DFT results

CaMg₃Cd₄Ge₈N₁₆ (100) surface (P1), against: water by band alignment (HSE06, as a correction to r2SCAN+rVV10) (remark: from the mean of two faces 0.7 eV apart) → band-edge margin for hydrogen production at pH 7 with the HSE06 hybrid functional 1.02 eV, band-edge overpotential for oxygen evolution χ(O₂) at pH 7 (HSE06) 0.81 eV, HSE06 limiting driving force for water splitting at pH 7 on the most stable surface 0.81 eV
N₂H₈ThW₆S₂₀Br₈Cl₆ (001) surface (P1̄), against: water by band alignment (HSE06, as a correction to r2SCAN+rVV10) (remark: from the mean of two faces 0.6 eV apart) → band-edge margin for hydrogen production at pH 7 with the HSE06 hybrid functional 1.19 eV, band-edge overpotential for oxygen evolution χ(O₂) at pH 7 (HSE06) 0.62 eV, HSE06 limiting driving force for water splitting at pH 7 on the most stable surface 0.62 eV
Li2MgGeSe4 (Pmn21), (010) surface, against: water by band alignment (HSE06, as a correction to r2SCAN+rVV10) → band-edge margin for hydrogen production at pH 7 with the HSE06 hybrid functional 0.63 eV, band-edge overpotential for oxygen evolution χ(O₂) at pH 7 (HSE06) 0.99 eV, HSE06 limiting driving force for water splitting at pH 7 on the most stable surface 0.63 eV
CsLiWS₄ (100) surface (I4̄), against: water by band alignment (HSE06, as a correction to r2SCAN+rVV10) → band-edge margin for hydrogen production at pH 7 with the HSE06 hybrid functional 0.09 eV, band-edge overpotential for oxygen evolution χ(O₂) at pH 7 (HSE06) 1.48 eV, HSE06 limiting driving force for water splitting at pH 7 on the most stable surface 0.09 eV
Tl₂Nb₄O₁₁ (100) surface (C2/c) by band alignment (HSE06, as a correction to r2SCAN+rVV10) → band-edge margin for hydrogen production at pH 7 with the HSE06 hybrid functional 1.86 eV, band-edge overpotential for oxygen evolution χ(O₂) at pH 7 (HSE06) 0.05 eV, HSE06 limiting driving force for water splitting at pH 7 on the most stable surface 0.05 eV
BaIn₂SiSe₆ (100) surface (I422), against: water by band alignment (HSE06, as a correction to r2SCAN+rVV10) → band-edge margin for hydrogen production at pH 7 with the HSE06 hybrid functional 0.46 eV, band-edge overpotential for oxygen evolution χ(O₂) at pH 7 (HSE06) 1.05 eV, HSE06 limiting driving force for water splitting at pH 7 on the most stable surface 0.46 eV
MgCdGe₂N₄ (010) surface (Pc), against: water by band alignment (HSE06, as a correction to r2SCAN+rVV10) → band-edge margin for hydrogen production at pH 7 with the HSE06 hybrid functional 0.97 eV, band-edge overpotential for oxygen evolution χ(O₂) at pH 7 (HSE06) 0.97 eV, HSE06 limiting driving force for water splitting at pH 7 on the most stable surface 0.97 eV
Pb₂UO₅ (001) surface (C2/c), against: water by band alignment (HSE06, as a correction to r2SCAN+rVV10) → band-edge margin for hydrogen production at pH 7 with the HSE06 hybrid functional 1.21 eV, band-edge overpotential for oxygen evolution χ(O₂) at pH 7 (HSE06) 0.78 eV, HSE06 limiting driving force for water splitting at pH 7 on the most stable surface 0.78 eV